compound, case, method, remark, local spin population from Voronoi analysis [electrons]
ferroelectric orthorhombic hafnia, "vacant oxygen site complexed with nitrogen at the oxygen position (Va(O)–N(O)), charge 0, spin 1/2, on the O site with 3 Hf at a mean 2.10 Å and the O site with 4 Hf at a mean 2.18 Å, about C1 symmetry, nucleus: Hf with 6 O at 2.10 to 2.21 Å, with the most spin", r2SCAN on HSE06 geometries, the electron may be partly the host's own, 0.286